Computed values

According to HSE06, Rh on Si's site in GeSi3 (P-4m2) (an ordered alloy, on the 1c site with 4 Si neighbours at a mean 2.36 Å) has a nearest-neighbour distance d_NN of Rh (neighbour: Si), charge -1 of 2.28 Å and a Rh off-site displacement, q = -1 of 0.30 Å.